First-principles data

| Crystal | Space group | Theory | Width of hyperbolic range [eV] | Mean interband ε2 from 800 to 2500 nm |
|---|---|---|---|---|
| Au3Ge4IrSr2 | P-4m2 | r2SCAN | 0.00 | 32 |
| Ta12P7 | P-6 | r2SCAN | 0.00 | 54 |